First-principles data

[r2SCAN+rVV10] Fm-3m VH2(111) on I-4 Ti3Ge(110): work of separation = 2.76 J/m², shortest distance across = 1.87 Å, contact potential = 0.812 eV
[r2SCAN+rVV10] MoSe₂(0001) with a Ge(100) overlayer: work of separation = 0.462 J/m², shortest distance across = 2.76 Å, interface dipole = -0.0743 eV
[r2SCAN+rVV10] TlErS₂(0001) with a Mg(0001) overlayer (remark: this method failed a lab check: work of separation): work of separation = 0.229 J/m²
[r2SCAN+rVV10] Ag₃PS₄(010) with a K₂O(111) overlayer: work of separation = 0.308 J/m², shortest distance across = 3.11 Å, interface dipole = -1.97 eV
[r2SCAN+rVV10] GaAsO₄(01-12) with a ScB₂(10-11) overlayer (remark: this method failed a lab check: work of separation): work of separation = 2.53 J/m²
[r2SCAN+rVV10] BaSe(100) with a Ta(100) overlayer (remark: this method failed a lab check: work of separation): work of separation = 1.11 J/m²
[r2SCAN+rVV10] MgTe₂(100) with a β-W(100) overlayer (remark: this method failed a lab check: work of separation): work of separation = 2.41 J/m²
[r2SCAN+rVV10] Bi₂O₂Se(103) with a GaAs(110) overlayer: work of separation = 0.783 J/m², shortest distance across = 1.84 Å, interface dipole = 0.724 eV
[r2SCAN+rVV10] I4/mcm Ta5Si3(101) on I4/mcm Mo5Si3(101): work of separation = 5.93 J/m², shortest distance across = 2.50 Å, contact potential = -0.536 eV
[r2SCAN+rVV10] XeF₂(101) with a MgNb₂O₆(100) overlayer: work of separation = 0.526 J/m², shortest distance across = 1.97 Å, interface dipole = 0.232 eV
[r2SCAN+rVV10] Cu₂ZnGeS₄(103) with an ErMg(110) overlayer, fit 3 (remark: this method failed a lab check: work of separation): work of separation = 2.66 J/m²
[r2SCAN+rVV10] AlAs(110) with a ZrSe₃(101) overlayer, fit 2: work of separation = 0.459 J/m², shortest distance across = 2.45 Å, interface dipole = 0.350 eV